When the TlCuTiTe3 (010) surface [P2_1/m] (7.8 Å thick film) is calculated with r²SCAN, the E_surf is 0.30 J/m^2.

When the (101) surface of TiFe3Al2 [P4/mmm] (10.9 Å film) is calculated with EAM (force field), the E_surf is 1.58 J/m^2.

When the Sr4Te3 (10-11) surface [R-3m] (11.9 Å thick film) is calculated with r2SCAN+SOC (remark: doubtful: it includes the strain energy of another functional's geometry), the E_surf is 0.77 J/m^2.

We ran optB86b-vdW on the Sc3SeS2 (001) surface [Immm] (16.7 Å thick film) (remark: doubtful: it includes the strain energy of another functional's geometry) and found that its E_surf is 1.43 J/m^2.

We ran PET-OMAD-S+D3(BJ) (machine-learned potential) on the ScAgTe2 (11-20) surface [R3m] (4.2 Å thick film) and found that its E_surf is 0.64 J/m^2.

We ran HSEsol+SOC on the (010) surface of VMo4 [C2/m] (6.6 Å film) (remark: doubtful: it includes the strain energy of another functional's geometry) and found that its E_surf is 3.62 J/m^2.

We ran HSE on the Nb5WMn4 (101) surface [P4/mmm] (9.0 Å thick film) (remark: doubtful: it includes the strain energy of another functional's geometry) and found that its E_surf is 1.95 J/m^2.

We ran r2SCAN+D3(BJ)-ATM on the (100) surface of Zr2Zn3 [P4/mbm] (12.9 Å film) and found that its E_surf is 2.07 J/m^2.

We ran HSE on the FePt2 (10-10) surface [P6_3/mmc] (14.9 Å thick film) (remark: doubtful: it includes the strain energy of another functional's geometry) and found that its E_surf is 1.72 J/m^2.

When the YScAu2Ge2 (11-20) surface [P3m1] (8.7 Å thick film) is calculated with GGA-PBEsol, the E_surf is 1.42 J/m^2.

When the SrCl4 (100) surface [P-1] (5.1 Å thick film) is calculated with HSE, the E_surf is 0.11 J/m^2.

When the LaNi2Ga (10-10) surface [P6_3/mmc] (10.8 Å thick film) is calculated with HSEsol (remark: doubtful: it includes the strain energy of another functional's geometry), the E_surf is 1.71 J/m^2.

We ran PET-MAD-S 1.6 (machine-learned potential) on the (001) surface of ZrIr [Cmcm] (8.6 Å film) and found that its E_surf is 2.22 J/m^2.

When the FeCo2 (001) surface [C2/m] (11.9 Å thick film) is calculated with EAM (force field), the E_surf is 2.28 J/m^2.

When the Ca2Rh6B (111) surface [Fm-3m] (4.7 Å thick film) is calculated with BEEF-vdW (remark: doubtful: it includes the strain energy of another functional's geometry), the E_surf is 1.45 J/m^2.

We ran r²SCAN on the MoCoGe (001) surface [Pnma] (13.9 Å thick film) and found that its E_surf is 2.38 J/m^2.